Simulation summary

isolated slab with 6 metal-atom layers built from bulk ferroelectric Pca21 Hf₀.₅Zr₀.₅O₂ in the (001) orientation, NH₃ coverage of 2 per 26 Å² on each side, polar axis along [001], Hf and Zr on alternating planes, faces identified by the as-cut polarization / LDA on r2SCAN+rVV10 geometries (remark: not checked against measurements) / parent bulk phase energy with the monoclinic (P21/c) bulk set to zero 43.9 meV per cation
gas-phase dissociative electron attachment e⁻ + HfCl3(dmp) → HfCl2(dmp)⁻ + Cl, dmp: 3-dimethylaminopropyl / PBE0-D3(BJ)//ωB97X-D3(BJ) (remark: not checked against measurements) / thermochemical threshold at 0 K 4.86 eV
wz-Al₀.₈₃Sc₀.₁₇N with a cation-site Gd concentration of 12.5%, fully relaxed, one Al₃₄Sc₈Gd₆N₄₈ SQS, uniform switching through the layered hexagonal (P6_3/mmc) structure / r2SCAN (remark: the same calculation in r2SCAN+rVV10 missed its lab check; real films switch at far lower fields) / intrinsic Ec from the steepest slope of the path (forward) 20.1 MV/cm / intrinsic coercive field from the maximum slope of the switching path, backward 22.5 MV/cm
amorphous Si3N4 with 4.3 NH2 and 4.3 NH per nm², reaction Mo(cht)(CO)3 → Mo(cht)(CO)2* + CO (Mo(cht)(CO)3 = tricarbonyl(cycloheptatriene)molybdenum) at a full inhibitor layer of acetylacetone (enol) (bound by Hacac + NH2* → C5H7O2* + NH3; 3.4 per nm²), less one molecule per cell,, 1.16 nm² cell, gas at 10 Pa / transition-state theory on ωB97M-V//r2SCAN+rVV10 (remark: not checked against measurements; from a constrained structure, not a true saddle; its edge-sharing tetrahedra may be unusually reactive; one patch of a glass that a learned potential made; the slab has a lower form; with estimated vibrations) / log10 of the rate constant from the adsorbed state in s⁻¹ at 250 °C -14.6
aqueous conversion of [MnF2(H2O)4] (octahedral, sextet) to [MnF2(H2O)3] (trigonal bipyramidal, sextet), reaction balanced with liquid water / r2SCAN-D4/SMD//B3LYP-D4 with no outer waters (remark: not checked against measurements) / ΔG°(25 °C) -0.6 kJ mol⁻¹
solid C8H12O8Si (SMILES CC(=O)O[Si](OC(C)=O)(OC(C)=O)OC(C)=O), molecular crystal, space group P-421c, 2 formula units per primitive cell / rev-vdW-DF2 / average Si–O bond length 1.656 angstrom / intermolecular d_min(O···H) 2.30 angstrom / shortest intermolecular C···C distance 3.56 angstrom / intermolecular d_min(O···C) 3.35 angstrom
gaseous [VH4]2 / ωB97M-V//PBE0-D3(BJ) (remark: a species has a lower, rearranged form) / broken-symmetry singlet–triplet energy difference, E(BS singlet) − E(triplet) 48.9 kJ mol⁻¹
gaseous SnMe3(NH2), name: amidotrimethyltin / ωB97X-D3(BJ) / minimum Sn–C distance between central atom and ligand 2.127 angstrom / maximum Sn–C distance (central atom to ligand) 2.138 angstrom / d(Sn–N) 2.037 angstrom / smallest C–Sn–C valence angle 111 deg / max. bond angle C-Sn-C 113 deg / smallest carbon–tin–nitrogen angle 105 deg
beta-Ga₂O₃ (space group C2/m), Pt incorporated on the Ga sublattice, 6-fold O-coordinated Ga site, mean distance 2.00 Å, total magnetic moment 0 μB for q = +1 and 1 μB for q = 0 / HSE06 (remark: the host also self-traps holes; such energies were too low in their lab check) / photon energy of vertical emission on hole capture at charge 0, if radiative 1.95 eV
the reaction MoCl* + H* → Mo* + HCl* on Si-terminated hexagonal MoSi2(10-11) / RPBE//rev-vdW-DF2 (remark: this method puts whole depositions too far uphill) / ΔEr (each adsorbed species calculated separately) 2.18 eV
clean TiN(100) surface, reaction AcOH → OAc* + H* (by O-H scission, with the H going to the surface's N; AcOH = acetic acid), 1.16 nm² supercell / rev-vdW-DF2//r2SCAN+rVV10 (remark: r2SCAN+rVV10 missed its lab check on barriers; its electronic state is in doubt; the saddle may be that of another motion) / Ea from the adsorbed state 0.03 eV / transition-state energy relative to the separated reactants -1.01 eV / largest barrier from a minimum on the path itself 0.49 eV
Mo-site Cr paired with a neighbouring S vacancy in free-standing ML 2H-MoS₂ / HSE06 / stable defect charge q (EF = midgap) 0.00 e / most positive stable charge state 1 e / lowest accessible stable charge state q -1 e
amorphous InGaZnO₄ quenched at 3 K/ps, O atom (bonded to 2 Ga and 1 Zn; to 1 In, 2 Ga and 1 Zn without the defect; 3.90 Å from the defect) at interstitial H (charge -1; as a hydroxyl; nearest metals Zn at 2.3 Å, Zn at 2.6 Å, Zn at 2.6 Å, In at 2.7 Å and Zn at 2.9 Å) / HSE06 on r2SCAN geometries (remark: such values missed their lab check; a learned potential made the glass; metals trap two of the electrons, and in HSE06 such forms are almost never as stable as charge +1; includes a lasting rearrangement of the glass) / ¹⁷O C_Q 5.40 MHz
CdTe (space group F4̄3m), copper replacing cadmium at the intrinsic stacking fault on the (111) plane, charge state -1 / HSE06 on r2SCAN geometries (remark: not checked against measurements) / dopant segregation energy at the site closest to the fault plane, taken from the side of the polar fault with the lower dopant energy, negative values meaning segregation is favored 0.032 eV / dopant segregation energy at the most favorable site near the fault, taken from the side of the polar fault with the lower dopant energy, negative values meaning segregation is favored 0.021 eV
the C11b WSi2(110) / 2.8 O atoms per nm² / C11b WSi2(110) junction, listed from the bottom up, close-packed rows parallel / r2SCAN + Landauer transport (remark: this method missed its lab check on sharp joins of pure metals; an idealized interface; sensitive to the cell, as the crystal has few channels; a lower structure may exist) / AR 12.9 fΩ m² / mean reflection coefficient for electrons 63.0 % / Landauer G/A 0.04870 ×10¹⁵ S/m²
Ga_In near the a-HfO₂/a-In₂O₃ interface, 3.1 Å deep in a-In₂O₃, measured from interface 1 / r2SCAN (remark: one site in one model; a metastable level in HSE06; the glass itself may hold the carrier; the same calculation in HSE06 missed its lab check) / +2/+1 CTL referenced to the VBM of amorphous In₂O₃ 1.11 eV / +1/0 CTL referenced to the VBM of amorphous In₂O₃ 0.44 eV
adsorbed CH₂C(CH)OH on Cu(111) / RPBE//rev-vdW-DF2 (remark: the same calculation in rev-vdW-DF2 missed its lab check) / formation energy (gas-phase references: CH₄, H₂O, H₂) 5.63 eV
uncovered Ir(111) surface, reaction MoF6 → MoF5* + F* (dissociative adsorption), 1.02 nm² surface cell / transition-state theory on RPBE//r2SCAN+rVV10 (remark: r2SCAN+rVV10 missed its lab check on barriers; a lower path may exist; other bonds change too) / log10 r (r in s⁻¹ per free site), from the gas phase at 1 Torr and 100 °C -17.3 / log10 r (r in s⁻¹ per free site), from the gas phase at 1 Torr and 200 °C -13.5 / log10 r (r in s⁻¹ per free site), from the gas phase at 1 Torr and 300 °C -11.0 / log10 r (r in s⁻¹ per free site), from the gas phase at 1 Torr and 400 °C -9.2
4H-SiC, H at an interstitial site, net spin moment: 1 μB for charge 0, 0 μB for charge -1, metastable defect configuration for charge -1 / r2SCAN (remark: one charge is never the lowest (negative U); such energies were too low in their lab check) / vertical emission energy for recombination of a conduction band electron with the defect in charge state 0 1.15 eV / vertical absorption energy for exciting an electron from the defect at charge -1 to the conduction band 2.31 eV / photon energy of vertical emission on hole capture at charge -1, if radiative 0.30 eV / vertical excitation energy from the VBM to the defect level, initial charge state 0 1.46 eV
a-Ga-Zn-O (cation ratio Ga:Zn = 5:1), O atom (bonded to 1 Ga and 2 Zn; 3.20 Å from the defect) at interstitial H (charge +1; as a hydroxyl; nearest metals Zn at 2.4 Å, Ga at 2.6 Å, Ga at 2.6 Å, Zn at 2.8 Å and Zn at 2.8 Å) / r2SCAN (remark: not checked against measurements; a learned potential made the glass; without the cell's charged background, about 0.2 eV higher per unit of positive charge; with the core hole its sign may differ) / initial-state O 1s core-level binding energy shift relative to the O average in the defect-free film -0.38 eV / O 1s BE shift (initial state only, same atom, defective minus pristine) 0.23 eV
first transition state in the aqueous oxidation of the Si-Ge bond of Si(OH)3-GeH3 (a cluster model of SiGe) by H2O2, 3 further explicit waters, etchant at 1 mol/L, multistep oxidation; at this point: Si-O forms and H transfer / B3LYP-D4/C-PCM / Si–Ge(leaving group) distance 2.404 angstrom / absolute value of the imaginary frequency 473 cm-1 / length of the forming Si–O bond 2.004 angstrom / bond angle between the attacking and departing groups 84 deg
(1̄11)-oriented monoclinic HfO₂ after surface hydroxylation (2.3 × 10¹⁴ terminal and 2.3 × 10¹⁴ bridging OH groups/cm²), surface O atom (bonded to H and 2 Hf; 0.3 Å below the adsorbate-free surface's top heavy atom) beside intact adsorbed NMe3, surface concentration Γ = 0.76 nm⁻² / PBEsol ΔSCF on r2SCAN+rVV10 geometries (remark: its lab check passed, but had no case like this) / O 1s core-level binding energy (CLBE, from the surface's pre-adsorption vacuum level, aligned to one measured peak) 536.40 eV / EB(O 1s) − EB(substrate O 1s) 1.06 eV
oxygen vacancy in amorphous In–Ga–O (In:Ga = 3:1), mean over 3 sites with 3 In around the O site, Fermi level at the conduction band minimum, against ½O2 / HSE06 (remark: a learned potential made the glass; not checked against measurements; some of its traps are shallow in r2SCAN, and may ionise in a larger cell) / E_f (q = 0) 3.22 eV
Si(100)-(2×1):Cl with Cl–Si–Si–Cl dimers, surface Si atom (bonded to Cl and Si, and to 2 O of the adsorbate; 1.3 Å below the adsorbate-free surface's top heavy atom; one of 2 alike) beside reacted RuO4 (split into Ru (on Si) and 4 × O (on Si)), surface concentration Γ = 0.85 nm⁻² / HSE06 ΔSCF on r2SCAN+rVV10 geometries (remark: its lab check passed, but had no case like this; other products may be lower) / Si 2p3/2 core-level binding energy (CLBE, from the surface's pre-adsorption vacuum level, aligned to one measured peak) 107.96 eV / EB(Si 2p3/2) − EB(substrate Si 2p3/2) 2.89 eV
third transition state in the aqueous cleavage of the Si-O bond of SiF3-OSiH3 (a cluster model of SiO2) by HF with H3O⁺, 3 further explicit waters, etchant at 1 mol/L, its parts already together, associative path; at this point: Si-O breaks / B3LYP-D4/C-PCM / Si–O(leaving group) distance 2.409 angstrom / absolute value of the imaginary frequency 88 cm-1
Si–H bond cleavage in SiHF₂-H by F⁻ in aqueous solution, 3 additional explicit water molecules, 1 M etchant, associative mechanism / r2SCAN-D4/SMD//B3LYP-D4 (remark: this method missed its lab check; the change with temperature is unreliable) / log10 of the Eyring rate constant per bond (s⁻¹) at 80 °C and 1 M etchant 1.9
the reaction Rh(C2H4)2(Cp)* → Rh(C2H4)(Cp)* + C2H4* on Rh(111) precovered with 10.2 O per nm², 1.57 nm² cell / RPBE//rev-vdW-DF2 (remark: it binds differently on the clean surface) / ΔEa,app (covered − clean), with gas-phase reference states -0.82 eV
model 4 of SiO₂ on polar 4H-SiC surfaces, C atom (bonded to 1 N at 1.57 Å and 3 Si at 1.93 to 1.96 Å; bonded to the added N; 1.3 Å into the 4H-SiC from the interface at the Si face (0001) of 4H-SiC) at a C dangling bond (backed by three C, a C on a Si site of the top layer) with N in place of the C (charge 0; 0.9 Å into the 4H-SiC from the interface at the Si face (0001) of 4H-SiC) in a stack / r2SCAN ΔSCF on HSE06 geometries (remark: atoms' shifts narrowly missed their lab check; one small model of the interface) / C 1s core-level shift (CLS) referenced to the average binding energy inside the 4H-SiC with the defect absent 1.35 eV
alpha-Al₂O₃, La incorporated on the Al sublattice, neutral, La relaxed off-center, defect concentration 1 × 10²⁰ cm⁻³ / HSE06 (partly with r2SCAN force constants) + T-matrix and Boltzmann transport (remark: the same calculation in r2SCAN missed its lab check; may not be converged in the phonon mesh) / in-plane (⊥ c) lattice thermal conductivity at 300 K 24.7 W m⁻¹ K⁻¹ / κL ∥ c at 300 K 25.8 W m⁻¹ K⁻¹
a-Si₂N₂O with mixed termination (1.7 NH₂ + 3.4 OH + 3.4 NH per nm²), reaction O-H* + Hf(NMe2)4 → O-Hf(NMe2)3* + HNMe2 (with further changes of bonds; Hf(NMe2)4 = tetrakis(dimethylamido)hafnium), 1.18 nm² slab cell, gas phase at 10 Pa / transition-state theory on r2SCAN+rVV10 (remark: this method missed its lab check on sticking probabilities; crowded by its periodic images; its edge-sharing tetrahedra may be unusually reactive; one patch of a glass that a learned potential made; other bonds change too; the adsorbed molecule has a nearly broken bond; the slab has a lower form; with estimated vibrations) / log10 of the site-normalised net rate (s⁻¹) at 150 °C, parallel reactions not considered 4.1 / log10 of the site-normalised net rate (s⁻¹) at 250 °C, parallel reactions not considered 3.0 / log10 of the site-normalised net rate (s⁻¹) at 350 °C, parallel reactions not considered 1.0 / log10 of the site-normalised net rate (s⁻¹) at 450 °C, parallel reactions not considered -0.4
O vacancy with added F near the amorphous Al₂O₃/amorphous InGaZnO₄ interface, 0.4 Å deep in a-Al₂O₃, measured from interface 2 / HISS (remark: one site in one model; includes a wider rearrangement of the stack; an unsure charge correction; a lower structure may be missing; not checked against measurements) / detachment energy of fluorine as a free atom when the Fermi level lies at the valence band edge of amorphous InGaZnO₄ 1.86 eV / E_bind of F (isolated-atom reference, positive = stable against loss of the atom), EF at mid-gap of amorphous InGaZnO₄ 3.63 eV / F binding energy with EF at the conduction band edge of a-InGaZnO₄ (free-atom reference, positive = bound) 5.41 eV
a-SiO₂ slab with 4.1 surface OH per nm², reaction toluidine → C7H8N* + H* (by N-H scission, opening one of the surface's Si-O bonds; toluidine = p-toluidine), 1.45 nm² supercell / ωB97M-V//r2SCAN+rVV10 (remark: r2SCAN+rVV10 missed its lab check on barriers; one patch of a glass that a learned potential made; the slab has a lower form) / Ea from the adsorbed state 1.53 eV / transition-state energy relative to the separated reactants 0.34 eV